Within r²SCAN+U+rVV10 with independent particles and r²SCAN+U+rVV10's gap, where absorption reaches 1 per μm, VScO₃ [Pnma] (gap: own, wavelength: 589, thickness: 500) (remark: by direct transitions alone, 0.03 eV above the indirect gap) is found to have a threshold energy hν for an absorption coefficient of 1 per micron of 1.20 eV.
Within DFT (r2SCAN), CaLiP [P6̄m2] is found to have an E_form of -1.0 eV/atom.
CoSm₂BaO₅ [Immm] was studied in r²SCAN+U, where its ρ equals 7.33 g/cm3 and its E_compound − E_competing phases equals -31 meV per atom.
LiK₂BO₃ [C2] was studied in DFT (r2SCAN), where its theoretical band gap equals 4.5 eV.